Calculated properties

* intermetallic V$_3$RuRh$_4$ (Amm2, No. 38): r2SCAN+rVV10 (remark: doubtful: a missing or small moment may come from starting with too little spin, or none) mean density of states in a window of roughly ±0.4 eV centred on E$_F$ 0.954 states/eV per atom
* BaRh2Zn2 (I4/mmm), (100) surface, 9.0 Å film: r2SCAN+SOC mean density of states in a window of roughly ±0.2 eV centred on E$_F$ 0.577 states/eV per atom